## scandium indium nitride (ScInN2) in R-3m, no. 166, -1.2% uniaxial strain along [1-100]
PET-MAD-S 1.6+D3(BJ) (machine-learned potential) results
V/N: 11.7 A^3/atom

## vanadium tungsten oxide (VWO5) in Pmma, no. 51
DFT (PBE) results
remark: doubtful
N(E) within ~0.4 eV of EF: 0.313 states/eV per atom
spin polarization P close to the Fermi level: 69.98 %

## molybdenum tungsten oxide (MoW3O8), nanosheet
HSEsol results
calculated band-gap energy: 1.90 eV

## HfZrSi2O8 in I-4m2
HSE06@PBE results
calculated Eg (direct): 7.398 eV

## Mg2ZnO3 in P-3m1
DFT (PBEsol) results
mh* (harmonic average over directions): 1.064 m_0

## LaB6 in Pm-3m
rSCAN results
N(E) within ~0.2 eV of EF: 0.122 states/eV per atom

## hafnium titanium tantalum silicide (HfTi2TaSi4) in Pmmm, no. 47
r2SCAN meta-GGA results
lattice parameter a: 3.651 Å
b lattice parameter: 4.542 Å
c-axis lattice parameter: 7.520 Å
theoretical density: 7.559 g/cm³
mean distance to the closest neighbouring atom: 2.597 Å
minimum first-shell distance around Si: 2.565 Å

## LaSnAlTiO6 in F-43m, no. 216
TPSS results
remark: doubtful
mh* (harmonic average over directions): 0.851 m_0

## hafnium tin selenide (HfSnSe4), nanosheet
DFT (PBEsol) results
lattice parameter a: 3.711 Å
b lattice parameter: 6.640 Å
mean distance to the closest neighbouring atom: 2.675 Å
thickness excluding van der Waals radii: 3.178 Å

## CaMoS2Cl in I-4m2, no. 119, -3% uniaxial strain along [100]
DFT-LDA results
calculated band-gap energy: 0.00 eV

## bismuth ruthenium aluminum oxide (Bi2RuAlO6) in Fm-3m, no. 225
DFT (PBEsol) results
remark: doubtful
maximum site-projected spin moment: 0.410 μB

## Pt-Li-Pd compound Pt3LiPd in P21/m, no. 11
SCAN results
calculated band-gap energy: 0.00 eV